First-principles data

With r2SCAN+rVV10 with HSE06 band edges, we obtain for Ag (001)/zinc blende-structured BN (110) an electron barrier of 1.92 eV.
With r2SCAN with hybrid band edges, we obtain for the a-Be$_{0.8}$Al$_{0.2}$O$_{1.1}$/4H-SiC insulator-semiconductor interface (remark: a learned potential made the glass; this method failed a lab check: barrier for electrons) an electron barrier of 1.802 eV.
With r2SCAN with HSE06 band edges, we obtain for a V$_{2}$B$_{3}$/ZnSe (110) Schottky contact (remark: this method failed its lab check) an electron barrier of 0.91 eV and a hole barrier of 1.38 eV.
Calculations on Rh (111)/CdF$_{2}$ (110) with r2SCAN+rVV10 with HSE06 band edges yield an electron barrier of 1.09 eV.